First-principles data

Sc₂Ag₂C (space group R3̄m) / PET-OMAD-S (machine-learned potential) / Hill-averaged shear modulus G_H 33.99 GPa / Hill Young's modulus E_H 89.72 GPa / elastic stiffness c11 127.7 GPa / elastic stiffness c12 55.32 GPa / elastic stiffness c13 56.17 GPa / elastic stiffness c33 159.3 GPa
1T-niobium diselenide (space group P3̄m1), Sb on the Nb site, 1 in 9 / r²SCAN+D3(BJ) / lattice parameter a 3.555 Å / lattice parameter c 6.159 Å / average bond length at the dopant site (6 nearest neighbors) 2.659 Å / change in average atomic volume 2.752 %
Ta₂Ru₃IrAl₂ (space group P4mm) / PET-OMAD-S (machine-learned potential) / elastic stiffness c44 121.6 GPa / Poisson's ratio from the Hill-averaged bulk and shear moduli 0.322 / aggregate compressional wave velocity V_P 5.234 km s⁻¹ / polycrystalline shear wave velocity 2.681 km s⁻¹ / Θ_D (elastic) 367.1 K
cubic KTO, Re on the Ta site, 1 in 7 / MACE-MPA-0+D3(BJ) (machine-learned potential) / energy of substitution 5.04 eV
IrCo₂(0 0 1) slab (space group C2/m), 17.5 Å film / SevenNet-l3i5 (machine-learned potential) / surface energy γ 2.35 J m⁻²
yttrium oxytungstate (Y₂WO₆) (space group P4₂/mnm), Ca on the Y site, 1 in 8 / DFT-r2SCAN (remark: doubtful: the moment doesn't fit the electron count, so bands are partly filled on this k-mesh) / total magnetization of the cell 0.781 μ_B / maximum spin magnetic moment on a single atom 0.060 μ_B
Au5Ga2Ge2 (space group C2/m), Si substituting for Ga, 1 in 6 / PET-OMat-S (machine-learned potential) / energy of substitution 0.56 eV
Y₃Pd₂Zn (space group P3̄m1), neutral Y vacancy (next to 4 Pd and 4 Zn), 36-atom cell, from the pure elements / DFT-PBEsol / formation enthalpy 1.86 eV
Zr₂GaC(112̄0) slab (space group R3̄m), 9.9 Å film / DFT (LDA) / density of states N(E) averaged over approximately E_F ± 0.2 eV 0.663 states/eV per atom
Cu2HgGeS2Se2 (space group Fmm2), (110) surface, 14.0 Å film / DFT-HSE06 / E_vac − E_VBM 5.20 eV
Mg₂Ga₅ (space group I4/mmm), Cu on the Mg site, 1 in 12 / r²SCAN+SOC (remark: doubtful: it includes the strain energy of another functional's geometry) / energy of substitution 0.96 eV
Ca4In2O (space group I41/amd), (001) surface, 20.5 Å film / DFT-r2SCAN / density of states N(E) averaged over approximately E_F ± 0.2 eV 0.568 states/eV per atom
PtNiAgAl₃(112̄0) slab (space group P3m1), 5.8 Å film / EV93 / vacuum work function 3.89 eV
Sr₂AgCu₃As₄ (space group P4̄m2), neutral Cu vacancy (4-fold site), 30-atom cell / DFT-PBEsol / density of states N(E) averaged over approximately E_F ± 0.4 eV 0.363 states/eV per atom
CuAl₂AsSe₂ (space group I4̄m2), Bi on the Se site, 1 in 10 / GW (G₀W₀@r²SCAN) (remark: doubtful) / calculated largest eigenvalue gap in the neighborhood of the Fermi level 0.567 eV
Zn₆S₂TeSe₃ (space group P1) / PET-MAD-S 1.6 (machine-learned potential) / polycrystalline shear wave velocity 2.438 km s⁻¹ / Θ_D (elastic) 286.8 K
MgLa2Zn4Si3 (space group P-4m2) / DFT-r2SCAN / lattice parameter a 4.248 Å / lattice parameter c 10.65 Å
Ni₂CuAl (space group R3̄m) / EAM (force field) / B_0 76 GPa
CdZn3S2Se2 (space group Cm), Cu substituting for Cd, 1 in 4 / DFT-PBEsol / energy of substitution 1.29 eV
Ca₂IrPt₃Si₄ (space group C222), Ti on the Ca site, 1 in 6 / DFT-PBEsol / energy of substitution 1.48 eV
indium(III) sulfide (In₂S₃) (space group Pbam), atomically thin sheet, 1 layer / rVV10 / E_vac − E_VBM 6.57 eV
Th₂S₂SeH₂, As on the Se site in a sheet, 1 in 4 / DFT-r2SCAN / total magnetization of the cell 1 μ_B / maximum spin magnetic moment on a single atom 0.376 μ_B
MgV2O4 (space group I41/amd), Nb substituting for V, 1 in 8 / DFT-HSE06 (remark: doubtful: the run may have ended in a false, metastable or unconverged electronic or spin state) / density of states N(E) averaged over approximately E_F ± 0.4 eV 0.067 states/eV per atom / spin polarisation near the Fermi level 91.00 %
Ti3NbC2N2 (space group Pm), neutral Ti vacancy (site 2 of 4), 32-atom cell, from the pure elements / DFT-HSE06 (remark: doubtful: it includes the strain energy of another functional's geometry) / formation enthalpy 4.46 eV